[r2SCAN+rVV10] bare InSb(110), neutral Mg atom on In's site, 1.80 nm² surface cell: avg. Mg-host bond length (top atomic layer) = 2.78 Å, avg. Mg-host bond length (Mg in atomic layer 2) = 2.83 Å, average bond length between Mg in the third atomic layer and its host neighbors = 2.79 Å, fourth-layer mean Mg–host bond length = 2.79 Å, d_avg of the Mg–host bonds with Mg in atomic layer 6 = 2.79 Å